Calculated properties

With DFT (r2SCAN), we obtain for NiNb4Ge (100) (P4/mcc, no. 124) (spin-paired calculation) a workfunction of 4.25 eV. Calculations on Lu2Sn2O7 (Fd-3m) with DFT (r2SCAN) yield a calculated band gap of 3.45 eV. With DFT (r2SCAN), we obtain for LaVN3 (P1) a modulus of rigidity of 69 GPa and a Young's modulus of 177 GPa. Calculations on arsenopyrite-type RuSbTe with DFT (r2SCAN) yield an average volume per atom of 22.4 A^3/atom. With DFT (r2SCAN), we obtain for IrZrGe (Pnma, no. 62) a D_calc of 11.75 g/cc, an E_hull (compound itself excluded from the hull) of -96 meV/atom, a cohesive energy per atom of 6.52 eV per atom and a DOS at the Fermi level of 0.58 per eV per atom. With PBEsol, from the optical spectrum, we obtain for Al2Hf5C3 (R-3m, no. 166) (wavelength: 633, thickness: 10) a conduction-electron plasma energy of 3.73 eV. With the Boltzmann equation for a metal (on r²SCAN's electron-phonon coupling, with PBEsol's spin-orbit correction), we obtain for Al2W3Si4 (C2, no. 5) an electron MFP at 300 K (r²SCAN, incl. SOC correction if any) of 6.0 nm, a resistivity due to electron-phonon scattering at 300 K of 49.44 uOhm cm, a r2SCAN square-wire resistivity ρ (w = 8 nm, T = 300 K, any SOC correction included) of 39.4 uOhm cm, a r2SCAN Drude scattering time τ of electrons at 300 K, including any SOC correction of 13.3 fs, a ρ_max/ρ_min over directions (r2SCAN, SOC-corrected where applicable) of 3.01 and an electrical resistivity due to phonon scattering at 300 K in the direction of highest conductivity (r²SCAN plus any spin-orbit coupling correction) of 29.27 uOhm cm. Calculations on Ag2SiS3 (10-1) (P21/c, no. 14) with DFT (r2SCAN) (remark: perhaps lowered by a distortion) yield an E_surf of 0.30 J m-2. With r²SCAN+rVV10, we obtain for As2OSe2 (P-1, no. 2) an E_f of -0.45 eV per atom. With DFT (r2SCAN), we obtain for GaInPd2 (P63/mmc, no. 194) a K_0 of 128 GPa. With derived from AMSET without the carriers' screening of phonons (r²SCAN's bands fitted to HSE06's, with spin-orbit coupling), and from the phonons' Boltzmann equation (r²SCAN+rVV10), we obtain for CuLaTeS (P21/c, no. 14) a p-type zT_max at 600 K with κ_lat extrapolated from 300 K of 0.293. Calculations on ZnHg2S3 (Cmc21, no. 36) with phonons at Γ and the response to a field (r²SCAN) yield a static dielectric constant ε_s (AMSET input) of 15.6 and a polar phonon effective energy ħω_eff of 25 meV.